Simulation summary

Ag2Al2TeS3 [C2]
functional: r2SCAN
shear modulus: 18.7 GPa
Young's modulus: 50.9 GPa
Poisson ratio: 0.36
density: 4.39 g/cm³
hydrostatic bulk modulus: 59.6 GPa
universal anisotropy index: 0.79

Ba4CaMn2MoO12 [R3m]
functional: r2SCAN+U
shear modulus: 28.2 GPa
Young's modulus: 77.3 GPa
Poisson ratio: 0.37
density: 5.70 g/cm³
hydrostatic bulk modulus: 101 GPa
universal anisotropy index: 5.5

ZnGa7 [Fm-3m]
functional: r2SCAN
shear modulus: 6.0 GPa
Young's modulus: 17.3 GPa
Poisson ratio: 0.45
density: 6.61 g/cm³
hydrostatic bulk modulus: 60.3 GPa
universal anisotropy index: 0.42

Ca2AgGa6 [C2/m]
functional: r2SCAN
shear modulus: 27.7 GPa
Young's modulus: 72.1 GPa
Poisson ratio: 0.30
density: 5.62 g/cm³
hydrostatic bulk modulus: 60.2 GPa
universal anisotropy index: 0.28

Mn4InGaC2 [P-6m2]
functional: r2SCAN
shear modulus: 88.1 GPa
Young's modulus: 220 GPa
Poisson ratio: 0.25
density: 7.34 g/cm³
hydrostatic bulk modulus: 147 GPa
universal anisotropy index: 0.02

CsRb3Br4 [Cmmm]
functional: r2SCAN+rVV10
shear modulus: 6.9 GPa
Young's modulus: 17.9 GPa
Poisson ratio: 0.30
density: 3.51 g/cm³
hydrostatic bulk modulus: 15.2 GPa
universal anisotropy index: 4.5

HgSnS [P21/m]
functional: r2SCAN+rVV10
shear modulus: 8.2 GPa
Young's modulus: 21.7 GPa
Poisson ratio: 0.33
density: 7.11 g/cm³
hydrostatic bulk modulus: 20.2 GPa
universal anisotropy index: 1.6

MgNiCu [Imma]
functional: r2SCAN
shear modulus: 54.8 GPa
Young's modulus: 143 GPa
Poisson ratio: 0.30
density: 6.06 g/cm³
hydrostatic bulk modulus: 121 GPa
universal anisotropy index: 0.23

Y2AgZn3Ga4 [P-4m2]
functional: r2SCAN
shear modulus: 41.4 GPa
Young's modulus: 107 GPa
Poisson ratio: 0.30
density: 6.89 g/cm³
hydrostatic bulk modulus: 87.1 GPa
universal anisotropy index: 0.25

TaNiPtCu [I-4m2]
functional: r2SCAN
shear modulus: 72.1 GPa
Young's modulus: 197 GPa
Poisson ratio: 0.36
density: 15.2 g/cm³
hydrostatic bulk modulus: 240 GPa
universal anisotropy index: 3.1

C5H10Br2O2 [P21/c]
functional: r2SCAN+rVV10
shear modulus: 7.0 GPa
Young's modulus: 18.0 GPa
Poisson ratio: 0.29
density: 2.23 g/cm³
hydrostatic bulk modulus: 13.5 GPa
universal anisotropy index: 1.4

Sr2PdPtSn4 [Amm2]
functional: r2SCAN
shear modulus: 23.5 GPa
Young's modulus: 62.2 GPa
Poisson ratio: 0.32
density: 7.79 g/cm³
hydrostatic bulk modulus: 54.1 GPa
universal anisotropy index: 1.4

BaPr2NiO5 [Immm]
functional: r2SCAN+U
shear modulus: 59.8 GPa
Young's modulus: 155 GPa
Poisson ratio: 0.30
density: 6.79 g/cm³
hydrostatic bulk modulus: 127 GPa
universal anisotropy index: 0.73

Sc3CuN [Imma]
functional: r2SCAN
shear modulus: 67.2 GPa
Young's modulus: 169 GPa
Poisson ratio: 0.26
density: 4.34 g/cm³
hydrostatic bulk modulus: 117 GPa
universal anisotropy index: 0.08

BaCuPdF6 [C2]
functional: r2SCAN
shear modulus: 12.9 GPa
Young's modulus: 36.0 GPa
Poisson ratio: 0.40
density: 4.72 g/cm³
hydrostatic bulk modulus: 57.4 GPa
universal anisotropy index: 5.4

ScMn6Sn4Ge2 [P6/mmm]
functional: r2SCAN
shear modulus: 57.3 GPa
Young's modulus: 136 GPa
Poisson ratio: 0.19
density: 7.34 g/cm³
hydrostatic bulk modulus: 70.0 GPa
universal anisotropy index: 0.15

Mg2CrV3O8 [R-3]
functional: r2SCAN+U
shear modulus: 70.6 GPa
Young's modulus: 187 GPa
Poisson ratio: 0.33
density: 4.26 g/cm³
hydrostatic bulk modulus: 180 GPa
universal anisotropy index: 0.41

Ti6Sn2N [P-3m1]
functional: r2SCAN
shear modulus: 43.3 GPa
Young's modulus: 117 GPa
Poisson ratio: 0.35
density: 6.15 g/cm³
hydrostatic bulk modulus: 131 GPa
universal anisotropy index: 3.3

HfZrBiP [P63mc]
functional: r2SCAN
shear modulus: 68.5 GPa
Young's modulus: 172 GPa
Poisson ratio: 0.25
density: 9.78 g/cm³
hydrostatic bulk modulus: 116 GPa
universal anisotropy index: 0.60

Ca4Al3CrSiBO14 [P1]
functional: r2SCAN+U
shear modulus: 52.4 GPa
Young's modulus: 136 GPa
Poisson ratio: 0.29
density: 3.19 g/cm³
hydrostatic bulk modulus: 109 GPa
universal anisotropy index: 0.48

La2Y3In [Cmmm]
functional: r2SCAN
shear modulus: 21.5 GPa
Young's modulus: 53.9 GPa
Poisson ratio: 0.25
density: 5.57 g/cm³
hydrostatic bulk modulus: 36.0 GPa
universal anisotropy index: 1.3

CaSiN2 [Pna21]
functional: r2SCAN
shear modulus: 71.3 GPa
Young's modulus: 183 GPa
Poisson ratio: 0.29
density: 3.22 g/cm³
hydrostatic bulk modulus: 128 GPa
universal anisotropy index: 2.4

Ca2Mg3Ir2Ga [Cm]
functional: r2SCAN
shear modulus: 28.0 GPa
Young's modulus: 71.9 GPa
Poisson ratio: 0.28
density: 5.91 g/cm³
hydrostatic bulk modulus: 53.7 GPa
universal anisotropy index: 0.70

TiFe6Ge6 [P6/mmm]
functional: r2SCAN
shear modulus: 89.5 GPa
Young's modulus: 222 GPa
Poisson ratio: 0.24
density: 7.70 g/cm³
hydrostatic bulk modulus: 142 GPa
universal anisotropy index: 0.15